InGaZnO₄ (P2/m), Pt at the Ga position, ordered-cation model, N↑ − N↓ equivalent to 1 μB at q = 0 and 0 μB at q = -1
functional: DD-r2SCAN + one-dimensional multiphonon theory with HSE06 coupling
remark: from an extrapolated curve; other routes probably dominate; such values missed their lab check badly, and real capture can be far faster
direct multiphonon capture cross-section at 300 K (hole capture at charge -1): 3.2e-22 cm²

β-Si₃N₄ (P6₃/m), Rh interstitial, total magnetic moment 1 μB for q = 0 and 0 μB for q = -1
functional: r2SCAN + one-dimensional multiphonon theory with HSE06 coupling
remark: the carrier changes its orbital on the way; such values missed their lab check badly, and real capture can be far faster
direct multiphonon capture cross-section at 300 K (electron capture at charge 0): 8.9e-18 cm²

beta-Ga₂O₃ (C2/m), Li at the Ga position, on Ga bonded to 6 O at 2.00 Å on average, magnetization 1 μB per cell at charge -1 and 0 μB per cell at charge -2, not the lowest-energy form at charge -1
functional: DD-r2SCAN + one-dimensional multiphonon theory with HSE06 coupling
remark: the carrier changes its orbital on the way; the host also self-traps holes; from an extrapolated curve; other routes probably dominate; near or past the s-wave limit, so it only shows fast capture; such values missed their lab check badly, and real capture can be far faster
direct multiphonon capture cross-section at 300 K (hole capture at charge -2): 1.9e-15 cm²

Si, substitutional N, total magnetic moment 1 μB for q = 0 and 0 μB for q = -1
functional: HISS + one-dimensional multiphonon theory with HSE06 coupling
remark: such values missed their lab check badly, and real capture can be far faster
direct multiphonon capture cross-section at 300 K (electron capture at charge 0): 3.9e-14 cm²